{"compound": "cubic ThNiSn", "space_group": "F4̄3m", "system": "n-type carriers", "method": "r²SCAN with spin–orbit coupling", "remark": "The undoped crystal's own electrons and holes change the coefficient by 10 μV/K or more up to 10¹⁹ per cm³ at 300 K, up to 10²⁰ at 600 K and up to 10²⁰ at 900 K, and the second set's often at heavier doping and lower temperature too. Those values hang on the gap, and on giving electrons and holes the same relaxation time. HSE06 gives these bands a gap of 0.20 eV", "Seebeck coefficient (1e+18 cm⁻³ doping, 300 K) [uV/K]": -128, "Seebeck coefficient (1e+19 cm⁻³ doping, 300 K) [uV/K]": -332, "Seebeck coefficient (1e+20 cm⁻³ doping, 300 K) [uV/K]": -178, "Seebeck coefficient (1e+21 cm⁻³ doping, 300 K) [uV/K]": -53}
{"compound": "spinel CdIn₂O₄", "system": "holes", "method": "r²SCAN with spin–orbit coupling", "remark": "The undoped crystal's own electrons and holes change the coefficient by 10 μV/K or more up to 10¹⁸ per cm³ at 900 K, and the second set's often at heavier doping and lower temperature too. Those values hang on the gap, and on giving electrons and holes the same relaxation time. r2SCAN usually makes a gap too narrow. HSE06 gives these bands a gap of 2.53 eV; The holes are so heavy that they may hop rather than move in bands, which the calculation assumes", "Seebeck coefficient (1e+18 cm⁻³ doping, 300 K) [uV/K]": 848, "Seebeck coefficient (1e+19 cm⁻³ doping, 300 K) [uV/K]": 650, "Seebeck coefficient (1e+20 cm⁻³ doping, 300 K) [uV/K]": 452, "Seebeck coefficient (1e+21 cm⁻³ doping, 300 K) [uV/K]": 251}
{"compound": "trigonal Pb₂Bi₂Se₅", "space_group": "P3̄m1", "system": "n-type carriers", "method": "HSE06 with spin–orbit coupling", "Seebeck coefficient (1e+18 cm⁻³ doping, 300 K) [uV/K]": -270, "Seebeck coefficient (1e+19 cm⁻³ doping, 300 K) [uV/K]": -113, "Seebeck coefficient (1e+20 cm⁻³ doping, 300 K) [uV/K]": -40}
{"compound": "Ba2Sr(PO4)2", "space_group": "R-3m", "system": "electrons", "method": "HSE06 with spin–orbit coupling", "Seebeck coefficient (1e+18 cm⁻³ doping, 300 K) [uV/K]": -620, "Seebeck coefficient (1e+19 cm⁻³ doping, 300 K) [uV/K]": -421, "Seebeck coefficient (1e+20 cm⁻³ doping, 300 K) [uV/K]": -226, "Seebeck coefficient (1e+21 cm⁻³ doping, 300 K) [uV/K]": -65}
{"compound": "rhombohedral TlYS₂", "space_group": "R3̄m", "system": "holes", "method": "r²SCAN with spin–orbit coupling", "Seebeck coefficient (1e+18 cm⁻³ doping, 300 K) [uV/K]": 375, "Seebeck coefficient (1e+19 cm⁻³ doping, 300 K) [uV/K]": 188, "Seebeck coefficient (1e+20 cm⁻³ doping, 300 K) [uV/K]": 58}
{"compound": "Na2SrP4O12", "space_group": "P4/nbm", "system": "electrons", "method": "r²SCAN with spin–orbit coupling", "Seebeck coefficient (1e+18 cm⁻³ doping, 300 K) [uV/K]": -406, "Seebeck coefficient (1e+19 cm⁻³ doping, 300 K) [uV/K]": -215, "Seebeck coefficient (1e+20 cm⁻³ doping, 300 K) [uV/K]": -68}
{"compound": "monoclinic Y₂AgP₂O", "space_group": "C2/m", "system": "n-type carriers", "method": "r²SCAN with spin–orbit coupling", "remark": "The undoped crystal's own electrons and holes change the coefficient by 10 μV/K or more up to 10¹⁹ per cm³ at 300 K, up to 10²⁰ at 600 K and up to 10²⁰ at 900 K, and the second set's often at heavier doping and lower temperature too. Those values hang on the gap, and on giving electrons and holes the same relaxation time. r2SCAN usually makes a gap too narrow. HSE06 gives these bands a gap of 0.35 eV", "Seebeck coefficient (1e+18 cm⁻³ doping, 300 K) [uV/K]": -94, "Seebeck coefficient (1e+19 cm⁻³ doping, 300 K) [uV/K]": -227, "Seebeck coefficient (1e+20 cm⁻³ doping, 300 K) [uV/K]": -92, "Seebeck coefficient (1e+21 cm⁻³ doping, 300 K) [uV/K]": -18}
{"compound": "tetragonal Cu₆TaVS₈", "space_group": "P4̄m2", "system": "n-type carriers", "method": "r²SCAN with spin–orbit coupling", "remark": "The undoped crystal's own electrons and holes change the coefficient by 10 μV/K or more up to 10¹⁸ per cm³ at 900 K, and the second set's often at heavier doping and lower temperature too. Those values hang on the gap, and on giving electrons and holes the same relaxation time. r2SCAN usually makes a gap too narrow. HSE06 gives these bands a gap of 2.14 eV", "Seebeck coefficient (1e+18 cm⁻³ doping, 300 K) [uV/K]": -584, "Seebeck coefficient (1e+19 cm⁻³ doping, 300 K) [uV/K]": -388, "Seebeck coefficient (1e+20 cm⁻³ doping, 300 K) [uV/K]": -207, "Seebeck coefficient (1e+21 cm⁻³ doping, 300 K) [uV/K]": -101}
{"compound": "tetragonal MgZn₂BeO₄", "space_group": "I4̄2m", "system": "n-type carriers", "method": "r²SCAN with spin–orbit coupling", "Seebeck coefficient (1e+18 cm⁻³ doping, 300 K) [uV/K]": -349, "Seebeck coefficient (1e+19 cm⁻³ doping, 300 K) [uV/K]": -165, "Seebeck coefficient (1e+20 cm⁻³ doping, 300 K) [uV/K]": -47}
{"compound": "trigonal SrCaMgF₆", "space_group": "P3̄1c", "system": "holes", "method": "r²SCAN with spin–orbit coupling", "remark": "The holes are so heavy that they may hop rather than move in bands, which the calculation assumes", "Seebeck coefficient (1e+18 cm⁻³ doping, 300 K) [uV/K]": 868, "Seebeck coefficient (1e+19 cm⁻³ doping, 300 K) [uV/K]": 670, "Seebeck coefficient (1e+20 cm⁻³ doping, 300 K) [uV/K]": 472, "Seebeck coefficient (1e+21 cm⁻³ doping, 300 K) [uV/K]": 273}
{"compound": "hexagonal HoAuGe", "space_group": "P6₃mc", "system": "holes", "method": "r²SCAN with spin–orbit coupling", "remark": "The undoped crystal's own electrons and holes change the coefficient by 10 μV/K or more up to 10²⁰ per cm³ at 300 K, up to 10²⁰ at 600 K and up to 10²⁰ at 900 K, and the second set's often at heavier doping and lower temperature too. Those values, of which some even have their sign reversed, hang on the overlap, and on giving electrons and holes the same relaxation time. r2SCAN can close a real gap. In the DFT code and without spin-orbit coupling, HSE06 gives these bands no gap", "Seebeck coefficient (1e+18 cm⁻³ doping, 300 K) [uV/K]": -34, "Seebeck coefficient (1e+19 cm⁻³ doping, 300 K) [uV/K]": -33, "Seebeck coefficient (1e+20 cm⁻³ doping, 300 K) [uV/K]": -13, "Seebeck coefficient (1e+21 cm⁻³ doping, 300 K) [uV/K]": 17}
{"compound": "Ca3Ta2O8", "space_group": "C2/c", "system": "holes", "method": "r²SCAN with spin–orbit coupling", "Seebeck coefficient (1e+18 cm⁻³ doping, 300 K) [uV/K]": 732, "Seebeck coefficient (1e+19 cm⁻³ doping, 300 K) [uV/K]": 534, "Seebeck coefficient (1e+20 cm⁻³ doping, 300 K) [uV/K]": 335, "Seebeck coefficient (1e+21 cm⁻³ doping, 300 K) [uV/K]": 130}
{"compound": "monoclinic C₆H₁₅NO₈", "space_group": "P2₁", "system": "holes", "method": "HSE06 with spin–orbit coupling", "remark": "The holes are so heavy that they may hop rather than move in bands, which the calculation assumes", "Seebeck coefficient (1e+18 cm⁻³ doping, 300 K) [uV/K]": 755, "Seebeck coefficient (1e+19 cm⁻³ doping, 300 K) [uV/K]": 556, "Seebeck coefficient (1e+20 cm⁻³ doping, 300 K) [uV/K]": 357, "Seebeck coefficient (1e+21 cm⁻³ doping, 300 K) [uV/K]": 152}
{"compound": "double perovskite Ba₂SmSbO₆", "system": "n-type carriers", "method": "HSE06", "Seebeck coefficient (1e+18 cm⁻³ doping, 300 K) [uV/K]": -366, "Seebeck coefficient (1e+19 cm⁻³ doping, 300 K) [uV/K]": -179, "Seebeck coefficient (1e+20 cm⁻³ doping, 300 K) [uV/K]": -53}
{"compound": "orthorhombic BaCaZnTe₃", "space_group": "Cmcm", "system": "n-type carriers", "method": "r²SCAN with spin–orbit coupling", "Seebeck coefficient (1e+18 cm⁻³ doping, 300 K) [uV/K]": -392, "Seebeck coefficient (1e+19 cm⁻³ doping, 300 K) [uV/K]": -203, "Seebeck coefficient (1e+20 cm⁻³ doping, 300 K) [uV/K]": -66}
{"compound": "orthorhombic Bi₃AlO₆", "space_group": "Cmc2₁", "system": "holes", "method": "HSE06 with spin–orbit coupling", "Seebeck coefficient (1e+18 cm⁻³ doping, 300 K) [uV/K]": 667, "Seebeck coefficient (1e+19 cm⁻³ doping, 300 K) [uV/K]": 470, "Seebeck coefficient (1e+20 cm⁻³ doping, 300 K) [uV/K]": 282, "Seebeck coefficient (1e+21 cm⁻³ doping, 300 K) [uV/K]": 133}
{"compound": "monoclinic Cu₂SnS₃", "system": "holes", "method": "r²SCAN with spin–orbit coupling", "remark": "The undoped crystal's own electrons and holes change the coefficient by 10 μV/K or more up to 10¹⁹ per cm³ at 300 K, up to 10²⁰ at 600 K and up to 10²⁰ at 900 K, and the second set's often at heavier doping and lower temperature too. Those values, of which some even have their sign reversed, hang on the gap, and on giving electrons and holes the same relaxation time. r2SCAN usually makes a gap too narrow. HSE06 gives these bands a gap of 0.57 eV", "Seebeck coefficient (1e+18 cm⁻³ doping, 300 K) [uV/K]": -7, "Seebeck coefficient (1e+19 cm⁻³ doping, 300 K) [uV/K]": 118, "Seebeck coefficient (1e+20 cm⁻³ doping, 300 K) [uV/K]": 143, "Seebeck coefficient (1e+21 cm⁻³ doping, 300 K) [uV/K]": 67}
{"compound": "tetragonal BaMg₄Ge₃", "space_group": "P4/mmm", "system": "n-type carriers", "method": "r²SCAN with spin–orbit coupling", "remark": "The undoped crystal's own electrons and holes change the coefficient by 10 μV/K or more up to 10²⁰ per cm³ at 300 K, up to 10²⁰ at 600 K and up to 10²⁰ at 900 K, and the second set's often at heavier doping and lower temperature too. Those values, of which some even have their sign reversed, hang on the overlap, and on giving electrons and holes the same relaxation time. r2SCAN can close a real gap. HSE06 gives these bands no gap", "Seebeck coefficient (1e+18 cm⁻³ doping, 300 K) [uV/K]": 31, "Seebeck coefficient (1e+19 cm⁻³ doping, 300 K) [uV/K]": 30, "Seebeck coefficient (1e+20 cm⁻³ doping, 300 K) [uV/K]": 10, "Seebeck coefficient (1e+21 cm⁻³ doping, 300 K) [uV/K]": -21}
{"compound": "monoclinic Ca₂LuNbO₆", "space_group": "P2₁/c", "system": "n-type carriers", "method": "r²SCAN with spin–orbit coupling", "Seebeck coefficient (1e+18 cm⁻³ doping, 300 K) [uV/K]": -542, "Seebeck coefficient (1e+19 cm⁻³ doping, 300 K) [uV/K]": -348, "Seebeck coefficient (1e+20 cm⁻³ doping, 300 K) [uV/K]": -194, "Seebeck coefficient (1e+21 cm⁻³ doping, 300 K) [uV/K]": -110}
{"compound": "trigonal Ge₂Sb₂Se₅", "space_group": "P3̄m1", "system": "holes", "method": "r²SCAN with spin–orbit coupling", "remark": "The undoped crystal's own electrons and holes change the coefficient by 10 μV/K or more up to 10¹⁸ per cm³ at 600 K and up to 10¹⁹ at 900 K, and the second set's often at heavier doping and lower temperature too. Those values hang on the gap, and on giving electrons and holes the same relaxation time. r2SCAN usually makes a gap too narrow. HSE06 gives these bands a gap of 0.38 eV", "Seebeck coefficient (1e+18 cm⁻³ doping, 300 K) [uV/K]": 317, "Seebeck coefficient (1e+19 cm⁻³ doping, 300 K) [uV/K]": 171, "Seebeck coefficient (1e+20 cm⁻³ doping, 300 K) [uV/K]": 114, "Seebeck coefficient (1e+21 cm⁻³ doping, 300 K) [uV/K]": 48}
{"compound": "monoclinic C₈H₄O₄Sn", "space_group": "C2", "system": "holes", "method": "r²SCAN with spin–orbit coupling", "remark": "The holes are so heavy that they may hop rather than move in bands, which the calculation assumes", "Seebeck coefficient (1e+18 cm⁻³ doping, 300 K) [uV/K]": 724, "Seebeck coefficient (1e+19 cm⁻³ doping, 300 K) [uV/K]": 526, "Seebeck coefficient (1e+20 cm⁻³ doping, 300 K) [uV/K]": 326, "Seebeck coefficient (1e+21 cm⁻³ doping, 300 K) [uV/K]": 120}
{"compound": "BaSrTiS4", "space_group": "P21/m", "system": "holes", "method": "HSE06 with spin–orbit coupling", "Seebeck coefficient (1e+18 cm⁻³ doping, 300 K) [uV/K]": 640, "Seebeck coefficient (1e+19 cm⁻³ doping, 300 K) [uV/K]": 441, "Seebeck coefficient (1e+20 cm⁻³ doping, 300 K) [uV/K]": 243, "Seebeck coefficient (1e+21 cm⁻³ doping, 300 K) [uV/K]": 67}
{"compound": "orthorhombic AgInSeS", "space_group": "I2₁2₁2₁", "system": "n-type carriers", "method": "HSE06 with spin–orbit coupling", "Seebeck coefficient (1e+18 cm⁻³ doping, 300 K) [uV/K]": -240, "Seebeck coefficient (1e+19 cm⁻³ doping, 300 K) [uV/K]": -86, "Seebeck coefficient (1e+20 cm⁻³ doping, 300 K) [uV/K]": -24}
{"compound": "orthorhombic SrAg₂SnS₄", "space_group": "I222", "system": "n-type carriers", "method": "r²SCAN with spin–orbit coupling", "remark": "The undoped crystal's own electrons and holes change the coefficient by 10 μV/K or more up to 10¹⁸ per cm³ at 900 K, and the second set's often at heavier doping and lower temperature too. Those values hang on the gap, and on giving electrons and holes the same relaxation time. r2SCAN usually makes a gap too narrow. HSE06 gives these bands a gap of 1.11 eV", "Seebeck coefficient (1e+18 cm⁻³ doping, 300 K) [uV/K]": -347, "Seebeck coefficient (1e+19 cm⁻³ doping, 300 K) [uV/K]": -164, "Seebeck coefficient (1e+20 cm⁻³ doping, 300 K) [uV/K]": -47}